formula	space group	case	method	remark	result
the reaction Al(C2H5)3I* → Al(C2H5)2I* + C2H5* on Al-terminated γ-TiAl(110)	-	-	rev-vdW-DF2	this method missed its lab check	activation energy from the adsorbed reactant 0.50 eV
the gas-phase dissociation In(iPr-fmd)2 → In(iPr-fmd) + iPr-fmd	-	iPr-fmd: N,N'-diisopropylformamidinato	ωB97M-V//ωB97X-D3(BJ)	not checked against measurements	bond dissociation energy at 0 K 1.56 eV
NH2-functionalized Si(100)-(2×1) with one NH2/H pair on each dimer, identically oriented throughout the row	-	reaction NH2* + aniline → NHPh* + NH3 (surface group's replacement), 1.18 nm² surface cell	HSE06-D3(BJ)//r2SCAN+rVV10	not checked against measurements	reactant adsorption energy (negative if bound) -0.69 eV; overall reaction energy ΔE (isolated reactants → isolated products) -0.28 eV; energy of the separated products relative to the separated reactants for the best site identified -0.40 eV; pre-desorption reaction energy E_rxn (vs. separated reactants) -0.65 eV; volatile by-product desorption energy 0.36 eV
NiSc	Pm-3m, cubic	grain-boundary-free, perfectly rough surfaces (p = 0), orientationally averaged	r2SCAN + a Boltzmann size-effect model	not checked against measurements; its bulk resistivity comes from a calculation that missed its lab check	ρ_film (5 nm, 295 K) 15.6 uOhm cm; ρ_film (10 nm, 295 K) 11.9 uOhm cm; ρ_film (20 nm, 295 K) 9.98 uOhm cm; ρ_film (50 nm, 295 K) 8.90 uOhm cm
2H-phase MoS2 (P63/mmc) with 2% Nb-for-Mo substitution (dopant concentration 3.7×10²⁰ cm⁻³)	-	layered bulk, neutral dopants in a periodic supercell, undoped r2SCAN+rVV10 lattice parameters, without SOC	r2SCAN on r2SCAN+rVV10 geometries	not checked against measurements	EV − EF 0.224 eV; E_CBM − EF 1.230 eV
monoclinic ZrO2(-111), hydroxylated (4.5 bridging OH per nm²)	-	tricarbonyl(trimethylenemethane)ruthenium adsorbed on a full inhibitor layer of acetic acid (bound by AcOH + OH* → C2H3O2* + H2O; 4.5 per nm²), less one molecule per cell,, 1.33 nm² surface unit cell	transition-state theory on rev-vdW-DF2//r2SCAN+rVV10	not checked against measurements; with estimated vibrations	activation energy for molecular desorption from the Arrhenius equation at 250 °C 0.62 eV; log10 of the molecular desorption rate constant in s⁻¹ at 150 °C 10.1; log10 of the molecular desorption rate constant in s⁻¹ at 250 °C 11.5; log10 of the molecular desorption rate constant in s⁻¹ at 350 °C 12.5
(0001) surface of graphite	-	one impact of a neutral 14 eV Ar atom, 60° off normal, 0 K slab, initial line of flight 1.42 and 1.17 Å from two C atoms of the top layer, depth z positive into the slab from the outermost host atom	r2SCAN molecular dynamics	one trajectory, not a mean	projectile depth after 45.6 fs -1.92 Å; projectile depth after 51.2 fs -1.90 Å; projectile depth after 70.3 fs -2.15 Å; projectile depth after 89.4 fs -2.62 Å; projectile depth after 117.9 fs -3.42 Å; projectile depth after 137 fs -3.95 Å
aluminum (Al)	Fm-3m, cubic	(310)-oriented surface, Al atom 0.49 Å beneath the top atom of a relaxed 1×1 slab, 15.8 Å thick, cleaved across a 0.63 Å interlayer gap	r²SCAN	-	outward displacement from the ideal bulk position 0.02 Å; displacement parallel to the surface from the ideal bulk site 0.01 Å; partial charge from Bader analysis 0.05 e; nearest-neighbor Al-Al distance 2.751 Å
O(2×1)/Mo(110) with threefold-hollow adsorption at θ_O = 0.5	-	Cl atom (in BCl2; bonded to B, and to Mo of the surface) of reacted BCl3 (split into BCl2 (on Mo and O) and Cl (on Mo)), θ = 0.89 nm⁻²	RPBE ΔSCF on r2SCAN+rVV10 geometries	not checked against measurements; other products may be lower	Cl 2p3/2 binding energy plus the adsorbate-free surface's work function minus the 2p3/2 binding energy of Cl bonded to B in gaseous BCl3 -1.68 eV
a free-standing (100) film of 6 cation layers cut from polar orthorhombic (Pca21) ZrO2	-	polar axis c, 1×2 cell, bare, doped with 1 La for Zr and 1 interstitial H per 51 Å² cell, dopants in the outermost cation layer	PBEsol on r2SCAN+rVV10 geometries	not checked against measurements; the doped film is only metastable	dissolution energy of hexagonal La2O3 together with H2O (displaced host cations form monoclinic ZrO2) -1.770 eV per La; change in vacuum-level offset upon doping (face nearer the dopants minus far face) -0.86 eV
clean In2O3(111) (bixbyite, space group Ia-3)	-	C atom (in C2H3O2; bonded to 3 H and C) of reacted acetic acid (split into C2H3O2 (on In) and H (on O)), θ = 0.56 nm⁻²	HSE06 ΔSCF on r2SCAN+rVV10 geometries	other products may be lower	C 1s XPS binding energy referred to the vacuum level of the surface before adsorption and calibrated to a single measured peak 290.78 eV
Ge_In near the a-HfO2/a-In2O3 interface	-	3.1 Å into the a-In2O3 from interface 1	TASK	one site in one model; shallow levels aren't counted; includes a wider rearrangement of the stack	stable charge state at the VBM of amorphous In2O3 3 e; defect charge state with the Fermi level at the conduction band edge of amorphous In2O3 1 e
monoclinic hafnia	-	Mo-for-Hf substitution (Mo_{Hf}), charge -1, spin 3/2, about C1 symmetry, nucleus: Mo with 6 O at 2.02 to 2.24 Å, part of the defect and with the most spin	r2SCAN on HSE06 geometries	transition-metal guests' couplings missed their lab check; the orbital term is left out, and may be large	isotropic ⁹⁵Mo hyperfine coupling a 88.7 MHz; axial ⁹⁵Mo hyperfine coupling b (A∥ = a + 2b) -1.85 MHz
bond cleavage in MoO(OH)N* yielding MoO2N* and H* on the Mo/N-terminated (001) facet of β-phase Mo2N	-	-	harmonic transition-state theory on r2SCAN+rVV10//rev-vdW-DF2	the same calculation in rev-vdW-DF2 missed its lab check on barriers	log10 of the rate constant of the forward reaction in s⁻¹ at 200 °C 0.7; log10 of the rate constant of the forward reaction in s⁻¹ at 300 °C 2.7; log10 of the rate constant of the forward reaction in s⁻¹ at 400 °C 4.0; log10(k_rev/s⁻¹) at 300 °C, per site at unit coverages -1.4
quartz (silica)	P3221, trigonal	Cr-for-Si substitution (Cr_{Si}), charge 0, spin 1, about C2 symmetry, nucleus: O with 2 Si at 1.61 Å, 3.53 Å from the atom with the most spin, mean of 2 alike	r2SCAN on HSE06 geometries	in a test radical the isotropic part was over 25% off the all-electron value	isotropic part of the ¹⁷O hyperfine tensor -0.78 MHz; anisotropic part b of the ¹⁷O hyperfine interaction (A∥ = a_iso + 2b) -0.27 MHz
interstitial O2 in an amorphous In–Ga–Zn oxide with atomic ratio In:Ga:Zn = 5:1:6	-	at the edge of a void, where it stays an S = 1 O2 molecule at net charge 0, neither O attached to a metal, electron chemical potential at the CBM, O2 gas reservoir	HISS	a learned potential made the glass; not checked against measurements, and a related check on crystals missed; without dispersion; one site in one model	E_form, charge state 0 1.29 eV; E_form, charge state -1 -0.03 eV
HI on unpassivated NiSi(010) in Pnma notation (short axis = b)	-	molecular adsorbate, areal density 0.89 nm⁻²	rev-vdW-DF2	not checked against measurements; the thin slab distorts; at best metastable, as a reacted form is lower in r2SCAN+rVV10	adsorbate binding energy Eb (more negative = stronger binding) -0.53 eV
free-standing (110) film of 7 cation layers cut from zinc blende (F-43m) ZnO	-	indices defined for lattice constants 4.5, 4.5, 4.5 Å, nothing adsorbed	r2SCAN+rVV10	not checked against measurements	E_surf (mean of both faces) 1.34 J m⁻²; energy difference ΔE relative to the bulk P63mc wurtzite polymorph 366.3 meV per cation; energy of the crystal that it was cut from relative to the bulk wurtzite (P63mc) phase 17.1 meV per cation; absolute vacuum-level difference between the two surfaces 0.00 eV
β-silicon nitride	-	C-Hf pair (C_{Si}–Hf_{Si}), charge +1, C1 symmetry, local vibrational mode: the 2nd highest of 3	HSE06 at r2SCAN's lattice	-	ν_harm 1317 cm⁻¹
molybdenite (molybdenum disulphide)	P63/mmc, hexagonal	interstitial Ag atom (Ag_{i})	r2SCAN+rVV10	-	Bader charge of the Ag atom in charge state +1 0.59 e
initially unpassivated iridium (111) surface with iodine adsorbed to an areal density of 1.3 atoms/nm²	-	surface unit cell of 0.76 nm²	r2SCAN+rVV10	-	back bonds broken per computational cell 0.0
copper (Cu)	Fm-3m, cubic	N at a vacancy trap site, N coordinated by 5 Cu	r²SCAN	-	Bader charge on N -1.10 e; Bader atomic volume of nitrogen 10.0 Å³
bare Mo(110) vs. a-SiO2 (4.1 OH/nm²)	-	initial uptake of triethylaluminium with no inhibitor, precursor pressure of 10 Pa	transition-state theory on optB88-vdW//r2SCAN+rVV10 (no better than guessing on published processes)	r2SCAN+rVV10 missed its lab check on sticking probabilities; first steps on ideal surfaces, not a film's selectivity; one patch of a glass that a learned potential made; the slab has a lower form; this approach missed its lab check on selectivity; uptake on Mo(110) may be too high	orders of magnitude by which uptake on Mo(110) is faster than on SiO2 at 150 °C 0.0; orders of magnitude by which uptake on Mo(110) is faster than on SiO2 at 250 °C 0.0; orders of magnitude by which uptake on Mo(110) is faster than on SiO2 at 350 °C 0.0
the reaction cymene* → cyclo[C(CH(CH3)2)CHCHC(CH2)CHCH]* + H* on Ru(0001)	-	cymene: p-cymene	RPBE//rev-vdW-DF2	not checked against measurements	reaction energy for separately adsorbed reactants and products -0.50 eV
anatase TiO2:Y,H (1 Y replacing Ti, 1 interstitial H, 16-formula-unit cell)	-	lowest arrangement found, stress-free, space group Pm, the ideal anatase cell's axes a ≤ b, single domain at 0 K and fixed strain	DFT-LDA	the same calculation in r2SCAN+rVV10 missed its lab check; a very soft mode makes the permittivity uncertain along one axis; the cell is polar, so this may be a frozen ferroelectric's response; its symmetry isn't settled	lower bound on the mean static permittivity 43; lower bound on the static permittivity along a 50; static relative permittivity along the b axis 55.2; static dielectric constant along c 26.1
tetragonal (P42/nmc) ZrO2 with Ce on 6.25% of the cation sites	-	clamped to the polar phase's (001) plane at +2% biaxial strain, in its own lowest orientation, one quasi-random Zr30Ce2O64 cell	r2SCAN+rVV10	this method missed its lab check; the tetragonal cell is distorted, and is tetragonal only on average	average clamped static dielectric constant 19.9; static permittivity normal to the film at fixed strain, with its fourfold axis in the film's plane 21.6; smallest principal static relative permittivity, strain-clamped 15.7; median principal value of the static relative permittivity tensor, constant strain 21.6; largest principal static dielectric constant at fixed strain 22.3
amorphous In-Ga-Zn-O (In:Ga:Zn = 4:1:1)	-	H atom (neighbours Zn at 1.77 Å (which has 4 O), In at 1.81 Å (5 O); nearest O at 2.45 and 2.52 Å) at interstitial H (charge -1; as H on metal; nearest metals Zn at 1.8 Å, In at 1.8 Å, In at 2.8 Å, Ga at 2.9 Å and In at 3.0 Å)	r²SCAN	such values missed their lab check, which had only other elements; a learned potential made the glass; usually not the lowest form at this charge	²H NMR quadrupolar coupling parameter C_Q 0.077 MHz; EFG asymmetry parameter η 0.03
a-Al2O3/(-201) β-Ga2O3 heterostructure	-	O atom (bonded to 3 Al at 1.79 to 1.93 Å and 1 Ga at 2.14 Å; 1.0 Å into the amorphous Al2O3 from the interface) in a stack	r2SCAN ΔSCF on HSE06 geometries	atoms' shifts narrowly missed their lab check; one small model of the interface; the glass has partly ordered; includes this model's interface dipole	EB(O 1s) − mean EB(O 1s, β-Ga2O3 interior) 0.25 eV
one Mn atom on free-standing monolayer h-BN with a Stone-Wales defect	-	at the transition state for passing through	r2SCAN+rVV10	the atom heals the defect	sheet deformation energy 1.07 eV
atomic P adsorbed on Si-terminated hexagonal MoSi2(10-11)	-	-	rev-vdW-DF2	this method missed its lab check	E_form using PH3 gas and H2 gas as references -1.30 eV
Si–C bond cleavage by HF in the low-k organosilicate cluster model Si(CH3)2(OH)-CH3 in aqueous solution	-	3 extra explicit H2O, [etchant] = 1 M, direct, adduct-free alternative to the lowest pathway found	DLPNO-CCSD(T)/CBS//B3LYP-D4 plus ωB97M-V/SMD solvation	this method missed its lab check	largest free energy barrier at 25 °C measured from the reactants or any preceding minimum 190.0 kJ/mol
O vacancy near the interface of monoclinic HfO2 with its (001) face on amorphous SiO2	-	distance to interface 2 = 3.5 Å, in a-SiO2, Si coordination number 2	HSE	one site in one model; includes a wider rearrangement of the stack; this method missed its lab check	defect level (+2/0) measured from the valence band edge of monoclinic HfO2 2.00 eV; ε(+2/0) below the conduction band minimum of monoclinic HfO2 3.68 eV; +2/0 trap level above the valence band edge of amorphous SiO2 2.61 eV; conduction band minimum of amorphous SiO2 minus the (+2/0) charge transition level 4.87 eV